TmFe2Si2 in I4/mmm was studied in r2SCAN, where its ħω_p (intraband, unscreened) equals 4.06 eV, its minimum unscreened plasma energy over polarizations equals 3.55 eV, its first (lowest) plasmon energy equals 17.30 eV, its solar energy absorption of an opaque layer equals 47 %, its luminous transmittance T_lum for a 10 nm thin film equals 31 % and its width of the photon-energy range with hyperbolic dispersion equals 0.00 eV. Sr₂Pd₆BAs in R3̄m was studied in r2SCAN, where its resistivity × MFP, worst axis equals 28.5 ×10⁻¹⁶ Ω m². PbInSe₂ in Cm was studied in r²SCAN+rVV10, where its Se 4p orbital occupancy per atom equals 4.5 and its occupied Se 4p band center relative to the valence band maximum equals -2.97 eV. TlPdInCl6 in P312 was studied in r²SCAN+rVV10 shifted to the HSE06 gap, where its index of refraction at 589 nm for light polarized perpendicular to the c-axis equals 2.02 and its refractive index for 589 nm light polarised parallel to the c-axis equals 2.05. Within r2SCAN, Sc₂ZnC in P6₃/mmc is found to have an E_form of -0.45 eV per atom. Within r2SCAN, NaAlGe in P4/nmm is found to have a R at λ = 450 nm of 53 %, a R at λ = 550 nm of 43 %, a R at λ = 633 nm of 39 % and a R at λ = 650 nm of 39 %. Sr₃Pt₃Bi₄ in I4̄3d was studied in r²SCAN+rVV10, where its E_form equals -0.72 eV per atom. Ag₇VF₁₂ in R3̄ was studied in r2SCAN, where its E_hull equals 31 meV per atom, its atomisation energy per atom equals 3.45 eV per atom and its D_calc equals 5.71 g/cm³. CeAg₃I₂Br₆ in C2/m was studied in r²SCAN+rVV10, where its NN Ag–I separation equals 2.80 Å and its NN Ce–Br separation equals 2.80 Å. Within r2SCAN, Co₂Rh₂Ir₃ in C2/m is found to have a mean net atomic charge of Co from Bader analysis of 0.47 e, a mean net atomic charge of Rh from Bader analysis of -0.04 e and a mean net atomic charge of Ir from Bader analysis of -0.28 e. Within r2SCAN, Ag₂ZnF₆ in P2₁/c is found to have an Ag 4d orbital occupancy per atom of 9.3, an occupied Ag 4d band center relative to the valence band maximum of -2.21 eV, a Zn 3d orbital occupancy per atom of 9.9, an occupied Zn 3d band center relative to the valence band maximum of -3.51 eV, a F 2p orbital occupancy per atom of 5.7 and an occupied F 2p band center relative to the valence band maximum of -3.19 eV. Ag₂SnSiS₄ in Pmn2₁ was studied in r2SCAN, where its effective mass of electrons along the crystallographic c axis equals 0.47 m₀, its electron effective mass along [100] equals 0.72 m₀ and its electron effective mass along [010] equals 0.98 m₀.